Simulation summary

Q: What does LDA give for NaLiBr2 (space group P4/mmm) (on the lattice of NaLiCl2)?
A: The lowest optical phonon at the zone centre (negative if imaginary) is 61.12 cm⁻¹.

Task: estimate the PET-OMat-S (machine-learned potential) result for InGa2Sb2As (space group Imm2) (on the lattice of InAl2Sb2As).
Answer: lowest optical phonon at the zone centre (negative if imaginary) 52.37 cm⁻¹

Q: What does PBEsol give for GaVO4 (space group Cmmm)?
A: The lowest optical phonon at the zone centre (negative if imaginary) is -370.7 cm⁻¹.

Task: estimate the MACE-MPA-0 (machine-learned potential) result for Fe2CoPd3Ni2 (space group Pmmm).
Answer: lowest optical phonon at the zone centre (negative if imaginary) 110.5 cm⁻¹